Calculations on rhombohedral Ga$_2$Al$_3$As$_4$P [No. 160] with PBEsol yield a transverse elastic wave velocity in the polycrystal of 3.209 km s⁻¹ and a Θ$_D$ (elastic) of 377.4 K. Calculations on tetragonal CoCuSn$_4$ [No. 123] with r²SCAN yield an average volume per atom of 20.6 Å3/atom. With PBEsol+DMFT, we obtain for 211 MAX phase V$_2$AlC a largest persistent d-electron local moment in the paramagnet of 0.136 Bohr magnetons, a max. instantaneous d moment of 1.792 Bohr magnetons and a quasiparticle mass renormalisation of 1.214. With r²SCAN, we obtain for NaSr2InI2Br4 [P1] (at 2 GPa) a frequency of the lowest Γ-point optical mode (negative values denote imaginary frequencies) of 35.28 cm-1, a ⟨ε$_∞$⟩ of 3.824 and a directionally averaged long-wavelength refractive index of 1.956.